Simulation summary

- cobalt germanide CoGe₂ [Cmce, #64], (311) surface, without spin polarization: DFT (PBEsol) surface energy 1.36 J/m2
- magnesium zinc oxide MgZn₂O₃ [Cmc2₁, #36]: r2SCAN+rVV10 net magnetic moment 0.00 μB/atom
- Sc₈C₂N₃ [C2/m, #12], (111) surface: DFT (r2SCAN) surface energy 1.50 J/m2
- scandium titanium oxide Sc₂TiO₅ [Cmc2₁, #36], Ga-on-Ti substitution: the study of a defect in HSE06 (with r2SCAN's lattice and size correction) defect's donor level by HSE06, below the conduction-band bottom 3.85 eV, defect's acceptor level by HSE06, above the valence-band top 1.23 eV, defect's deepest level by HSE06, from the nearer band edge 1.23 eV
- rhodium gallium germanide Rh₄GaGe₃ [R3, #146]: DFT (r2SCAN) net magnetic moment 0.00 μB/atom
- GdMo16O44 [R-3]: DFT (r2SCAN) (remark: the magnetic order is undecided) net magnetic moment 0.13 μB/atom
- yttrium molybdenum boride YMoB₃ [P2₁/m, #11]: DFT (r2SCAN) formation energy -0.65 eV/atom
- palladium telluride Pd₅Te [C2/m, #12]: DFT (r2SCAN) density 11.25 g/cm³, energy above competing phases -16 meV/atom, cohesive energy 4.00 eV/atom, states at Fermi level 0.52 per eV per atom
- Ti₃GeO₈ [Cmmm, #65]: hybrid DFT (HSE06) calculated band gap 3.20 eV
- calcite-type VBO₃: r2SCAN+U energy of a vacancy of O in a face 6.01 eV
- CdIn2GeAs4 [I-42m], (110) surface: r2SCAN+rVV10 surface energy 0.70 J/m2
- intermetallic Mn₃Al₅ [I4/mmm, #139]: DFT (r2SCAN) spin polarisation of the current, negative for the minority spin -26 %, lowest plasma frequency of any direction 3.42 eV, highest plasma frequency of any direction 3.52 eV, resistivity times mean free path 20.4 10⁻¹⁶ Ω m², resistivity times mean free path, along the best axis 20.1 10⁻¹⁶ Ω m², resistivity times mean free path, along the worst axis 21.0 10⁻¹⁶ Ω m²
- CuScSnS3 [Pnma]: hybrid DFT (HSE06) calculated band gap 1.59 eV
- ScTi2N2 [Immm], (103) surface: r2SCAN+rVV10 surface energy 1.83 J/m2
- intermetallic MnZn [Fd-3m, #227]: DFT (r2SCAN) bulk modulus 92 GPa
- Sr2AgZn7 [P-4m2]: r2SCAN+rVV10 formation energy -0.21 eV/atom
- zirconium germanide Zr₅Ge₃ [P6₃/mcm, #193], (0001) surface: DFT (r2SCAN) adsorption energy of H by r2SCAN -1.64 eV
- titanium sulfide TiS₂ [P-3m1, #164], (0001) surface: DFT (r2SCAN) ionization energy 6.11 eV
- TiRhSn [F-43m], (210) surface: DFT (r2SCAN) surface energy 1.35 J/m2
- zirconium aluminum silicide Zr₂AlSi₂ [Immm, #71]: DFT (r2SCAN) shear modulus 86 GPa, Young's modulus 214 GPa
- hafnium nitride Hf₅N₄ [C2/m, #12]: DFT (r2SCAN) density 13.65 g/cm³, energy above competing phases 49 meV/atom, cohesive energy 7.42 eV/atom, states at Fermi level 0.37 per eV per atom
- calcium aluminum oxide Ca₃Al₂O₆ [P1, #1]: DFT (r2SCAN) calculated band gap 4.12 eV
- NaV2O4 [C2/c]: DFT (r2SCAN) (remark: the magnetic order is undecided) net magnetic moment 0.43 μB/atom
- InGaSb2 [I-42d]: DFT (r2SCAN) density 5.58 g/cm³, energy above competing phases 7 meV/atom, cohesive energy 2.82 eV/atom
- half-Heusler MnNiAs: DFT (r2SCAN) bulk modulus 128 GPa
- AgBiW2O8 [C2/m]: hybrid DFT (HSE06) electronic permittivity 4.61, lowest optical vibration at Γ -5 cm⁻¹, highest vibration at Γ, with the longitudinal shift 956 cm⁻¹
- Sr5Ge3 [I4/mcm]: DFT (r2SCAN) density 4.14 g/cm³, energy above competing phases 7 meV/atom, cohesive energy 3.24 eV/atom, states at Fermi level 0.25 per eV per atom
- MnNi7 [Fm-3m], interstitial Ni: DFT (r2SCAN) volume that one added Ni atom takes up 20.2 Å³, change of the cell's net moment with one Ni atom added 2.83 μB
- Be₂PbSiP₄ [I-4, #82]: r2SCAN+rVV10 density 4.22 g/cm³, energy above competing phases 130 meV/atom, cohesive energy 3.99 eV/atom
- intermetallic ScCo₃Zn₉ [C2/m, #12]: DFT (r2SCAN) (remark: the magnetic order is undecided) largest atomic moment 1.51 μB, magnetisation 0.27 T, size of the spin polarisation at Fermi level 6 %, lead of parallel spins over the best other order 4 meV per magnetic atom
- Ca2ScO3 [Immm], (001) surface: r2SCAN+rVV10 work function 3.46 eV
- wolframite-type NiMoO₄, element: O: r2SCAN+U energy of a vacancy of O in a face 3.86 eV